Computed values

Ga2AlSb3 in P3m1 / DFT (LDA) / hole effective mass (harmonic mean over directions) 0.066 m_0
BeZn3Se4 in P3m1 / DFT-PBEsol / static relative permittivity 9.4
In2GaAlO6 in P-6m2 / HSE06@PBE / calculated minimum direct band gap 3.500 eV
MgO in Fm-3m / DFT (LDA) / incompressibility 175 GPa [measured: bulk modulus 163 GPa (300 K, adiabatic)]